Calculated properties

We ran r2SCAN + T-matrix and Boltzmann transport on Bi on Si's site in 4H-SiC in P63mc (4H polytype, hexagonal (h) Si site, charge +1, no free-carrier scattering, 1e20 defects/cm³, 300 K, relaxation-time approximation) (remark: this method missed its lab check on dopants that give free carriers; the defect's scattering is probably a little low) and found that its phonon frequency f_50 at 50% of the accumulated κph is 6.5 THz and its phonon mean-free-path threshold below which 50% of heat conduction occurs is 79 nm.